First-principles data

[PBEsol ΔSCF on r2SCAN+rVV10 geometries] non-crystalline InGaZnO4 carrying 6.9 OH per nm² of surface, surface O atom (bonded to Cl of the adsorbate; accepting an H bond from O; 1.5 Å above the adsorbate-free surface's top heavy atom) beside reacted ClF3 (split into ClF2O (with O from the slab, on In) and F (on In)), coverage = 0.86/nm2 (remark: its lab check passed, but had no case like this; one small patch, and a learned potential made the glass; the surface is metastable, as it has a lower form; other products may be lower; less sure, as electrons probably drifted into a level that the hole pulls down): core-level O 1s binding energy (from the vacuum level of the adsorbate-free surface, calibrated to one measured line) = 537.12 eV, core-level O 1s binding-energy shift (relative to the substrate's own line) = 2.48 eV
[DFT-PBEsol] α-cristobalite SiO2(101) with 4.9 single silanols per nm², band of the Si-O stretch of O bonded to Hf and Si (mixed with the Hf-O stretch of O bonded to Hf and Si; one mode per cell) at the reacting site after the step Hf-O-H* + HfCl4 → Hf-O-HfCl3* + HCl (earlier: HfCl4 binds at O-H and loses Cl as HCl, then H2O replaces the grafted group's Cl with OH, releasing HCl (three times)), 1.6 nm² cell (remark: not checked against measurements; the product may have lower forms; rough, from few k-points): infrared intensity (per cell, summed over both in-plane directions) = 240 km/mol
[RPBE + defect scattering theory] Ni5Al3 [Cmmm], Ni vacancy, the 4h Ni site, with the a axis shorter than b (remark: not checked against measurements): residual resistivity in the dilute limit (averaged over directions) = 17.8 μΩ cm per at.%
[optB88-vdW//rev-vdW-DF2] H-transfer step from adsorbed BHOH to the Mo(321) surface, BHOH* → BOH* + H* (remark: the same calculation in rev-vdW-DF2 missed its lab check): activation barrier from the adsorbed reactant = 0.21 eV
[a collision-limit estimate on r2SCAN-D4//PBE0-D3(BJ) with Lindemann falloff] the gas-phase reaction C2H6 → 2 CH3 (remark: not checked against measurements): log10 of an upper bound on the rate constant in s⁻¹ (300 °C, in 100 Pa of N2) = -14.6
[HSE06-D3(BJ)] β-Si3N4(0001) with NH2 and NH coverages of 6.0 and 6.0 nm⁻², band of the rock of CH3 bonded to Si (the 3rd highest in wavenumber of 3 such; 2 modes per cell) at the reacting site after the step N-H* + SiMe3Cl → N-SiMe2Cl* + CH4, cell area 1.5 nm² (remark: not checked against measurements; the product may have lower forms): infrared intensity (per cell, field normal to the surface) = 9.6 km/mol
[ωB97M-V/SMD//B3LYP-D4] aqueous reaction Si(NHSiH3)(NH2)2-NHSiH3 + HF + H3O⁺ (Si–N cleavage, silicon nitride cluster model), extra explicit H2O: 3, etchant: 1 mol/L, preassociated, mechanism: associative (remark: this method missed its lab check): electronic energy of the reactant complex relative to the separated reactants = -100.6 kJ/mol, electronic energy of the first transition state relative to the separated reactants (Si-F forms) = -97.8 kJ/mol, electronic energy of the first intermediate relative to the separated reactants (adduct) = -196.3 kJ/mol, electronic energy of the second transition state relative to the separated reactants (Si-O forms) = -147.3 kJ/mol, electronic energy of the second intermediate relative to the separated reactants (adduct) = -173.4 kJ/mol, electronic energy of the third transition state relative to the separated reactants (H transfer) = -146.1 kJ/mol
[DFT-HSE06] beta-Ga2O3 [C2/m], C on O's site next to interstitial H, in its lowest form at each charge (remark: its two charges lie on unlike sites or axes; not checked against measurements): transition level above valence band (+1/-1) = 2.63 eV, pressure coefficient of the transition level's height above the valence band (+1/-1) = -1 meV/GPa, pressure coefficient of the transition level's depth below the conduction band (+1/-1) = 47 meV/GPa
[optB88-vdW//rev-vdW-DF2] reaction Ru(tmm)* → Ru(CH2C(CH)CH2)* + H* on Ru(10-11), tmm: trimethylenemethane (remark: this method puts whole depositions too far uphill): reaction energy (each species adsorbed separately) = -0.16 eV
[RPBE at r2SCAN's lattice] diamond cubic Si [Fd-3m], carbon–chromium complex (C_{Si}–Cr_{i}), q = 0, point group Cs (remark: further local modes may be missing): mean distance from C to 3 Si neighbours (for the defect's C, 64-site cell, one k-point) = 1.955 Å
[HSE06 on r2SCAN+rVV10 geometries] antipolar orthorhombic (Pbca) HfO2, clamped to the polar phase's (011) plane at -3% biaxial strain, in its own lowest orientation (remark: not checked against measurements): highest filled level relative to the polar Pca21 film's (aligned at the anions) = -0.18 eV, lowest empty level relative to the polar Pca21 film's (aligned at the anions) = -0.14 eV
[rev-vdW-DF2] cyclo[CH2CH2CH2CH2CH2] adsorbed on Al-terminated RuAl(100) (remark: this method missed its lab check): adsorption energy (negative if bound) = -0.41 eV, formation energy (against CH4(g) and H2(g)) = 3.05 eV
[rev-vdW-DF2] Cu(111) with one top-layer Cu atom replaced by Ag: height of Ag above the clean surface's top atoms = 0.31 Å, displacement of Ag from the lattice site = 0.31 Å, distance from Ag to the nearest Cu = 2.61 Å, Bader charge of Ag = -0.14 e, largest displacement of a host atom = 0.05 Å
[transition-state theory on r2SCAN+rVV10] non-crystalline Al2O3 with 7.2 surface OH groups per square nanometer, reaction [C4H12NSi]* + Mo(MeCp)(CO)2(NO) → [C4H12NSi]Mo(MeCp)(CO)(NO)* + CO (Mo(MeCp)(CO)2(NO) = dicarbonyl(methylcyclopentadienyl)(nitrosyl)molybdenum) at a full inhibitor layer of bis(dimethylamino)dimethylsilane (bound by SiMe2(NMe2)2 + H* → SiC4H12N* + C2H7N; 1.8 per nm²), 1.11 nm² surface unit cell, gas-phase pressure of 10 Pa (remark: not checked against measurements; an unconfirmed saddle; one patch of a glass that a learned potential made; the slab has a lower form; with estimated vibrations): log10 of the net rate per site in s⁻¹, ignoring competing reactions (150 °C) = -19.4, log10 of the net rate per site in s⁻¹, ignoring competing reactions (250 °C) = -16.2, log10 of the net rate per site in s⁻¹, ignoring competing reactions (350 °C) = -14.0
[RPBE//rev-vdW-DF2] I-transfer step from adsorbed CH3CH2I to the Ir(111) surface, CH3CH2I* → C2H5* + I* (remark: not checked against measurements): reaction energy (each species adsorbed separately) = -1.07 eV
[B2GP-PLYP-D3(BJ)//ωB97X-D3(BJ)] polar dissociation of an isolated SnCl3(O2CH) molecule to SnCl2(O2CH)⁺ and Cl⁻ by electron impact (remark: not checked against measurements): thermochemical threshold energy at 0 K = 7.88 eV
[DFT-r2SCAN] cubic Sc2O3, oxygen–scandium divacancy (VO–VSc), charge -1, on the Sc site with 6 O at 2.08 to 2.16 Å, atom: Sc with 5 O at 1.97 to 2.13 Å, 2.3 Å from the defect: Bader charge of Sc (ground state) = 2.01 e, change in the Bader charge of Sc (from the perfect crystal) = -0.06 e
[transition-state theory on r2SCAN+rVV10] bare W(110) surface, butylsilane adsorbed, 1.13 nm² supercell: Arrhenius activation energy of molecular desorption (250 °C) = 3.59 eV, log10 of the prefactor of molecular desorption in s⁻¹ (250 °C) = 18.7, log10 of the rate constant of molecular desorption in s⁻¹ (150 °C) = -24.1, log10 of the rate constant of molecular desorption in s⁻¹ (250 °C) = -15.9, log10 of the rate constant of molecular desorption in s⁻¹ (350 °C) = -10.4, log10 of the rate constant of molecular desorption in s⁻¹ (450 °C) = -6.4
[HSE06 + Boltzmann transport with a constant mean free path] NiCaGeH [P4/nmm], at the r2SCAN equilibrium geometry (remark: the same calculation in r2SCAN missed its lab check; so anisotropic that a polycrystal's value can lie far from the mean): apparent carrier density from the size of the mean Hall coefficient at 295 K = 1.73 ×10²² cm⁻³, Hall mobility at 295 K per nm of mean free path = 2.28 cm²/(V s)
[harmonic transition-state theory on RPBE//rev-vdW-DF2] CHNH2* → CNH2* + H* on N/Ti-terminated TiN(100): log10 of the forward rate constant in s⁻¹ (200 °C) = 0.5, log10 of the forward rate constant in s⁻¹ (300 °C) = 2.8, log10 of the forward rate constant in s⁻¹ (400 °C) = 4.5, log10 of the backward rate constant in s⁻¹ (300 °C, per site at unit coverages) = 10.8
[PBEsol on rescaled r2SCAN geometries] IrSi [Pnma], interstitial C, most stable site, C next to 3 Ir and 2 Si, C taken from CH4 with release of H2 (remark: not checked against measurements): solution energy (without zero-point energy) = 3.88 eV, solution energy (with zero-point energy from r2SCAN) = 3.34 eV
[r2SCAN with half a core hole] non-crystalline In–Ga–Zn oxide with [In]:[Ga]:[Zn] = 1:1:2, O atom (neighbours Zn at 1.95 Å (which has 4 O), Zn at 2.04 Å (4 O), In at 2.05 Å (5 O), In at 2.14 Å (6 O)), quenched sample no. 1, free of defects, convolved with a 1 eV broadening function, energies calibrated on the observed peak of ZnO (remark: not checked against measurements; a learned potential made the glass): peak cross-section of the O K-edge absorption (1st of 4 peaks) = 0.95 Mb, peak cross-section of the O K-edge absorption (2nd of 4 peaks) = 0.63 Mb, peak cross-section of the O K-edge absorption (3rd of 4 peaks) = 1.11 Mb, peak cross-section of the O K-edge absorption (4th of 4 peaks) = 0.45 Mb
[DFT-r2SCAN] Si substituting for W at the coincidence interface of tetragonal WSi2(110) with Si-terminated 3C-SiC(111), antisite on an W site, 1.3 Å from the interface, 0.71 nm²/antisite, 4:9 matched surface cells, rotated 0.2°, SiC strained by -1.7%/-2.5% (remark: not checked against measurements; an idealized interface, with no sites tried inside the SiC): segregation energy from a substitutional site in bulk WSi2 (negative if bound) = -3.10 eV
[DFT-r2SCAN] wurtzite GaN [P63mc], aluminum–fluorine complex (Al_{Ga}–F_{i}), charge -1, atom: N with 3 Ga at 1.91 to 2.01 Å, 1 Al at 1.96 Å and 1 F at 2.36 Å, 2.0 Å from the defect: Bader charge of N (ground state) = -1.78 e, change in the Bader charge of N (from the perfect crystal) = -0.17 e